Simulation summary

| crystal | symmetry | case | theory | nearest-neighbor Nb-P distance (charge state +1) [angstrom] | Δr(Nb) from the lattice site, q = +1 [angstrom] | nearest-neighbor Nb-P distance (charge state 0) [angstrom] | Δr(Nb) from the lattice site, q = 0 [angstrom] | nearest-neighbor Nb-P distance (charge state -1) [angstrom] | Δr(Nb) from the lattice site, q = -1 [angstrom] |
|---|---|---|---|---|---|---|---|---|---|
| Ga3AlP4 | P-43m | Nb-for-Al substitution, an ordered alloy | hybrid DFT (HSE06) | 2.42 | 0.02 | 2.44 | 0.01 | 2.44 | 0.14 |